DFT results

Calculations on an O atom (bonded to 1 In and 2 Zn; 3.25 Å from the defect) at interstitial H (charge -1; as a hydroxyl; nearest metals Zn at 2.5 Å, Zn at 2.5 Å, In at 2.6 Å, Ga at 2.7 Å and Ga at 2.9 Å) in low-density a-InGaZnO4 (ρ = 5.53 g/cm³) with r2SCAN (remark: such values missed their lab check; a learned potential made the glass; metals trap two of the electrons, and in HSE06 such forms are almost never as stable as charge +1) yield a ¹⁷O quadrupolar coupling constant C_Q of 3.08 MHz and an electric field gradient asymmetry parameter of 0.19.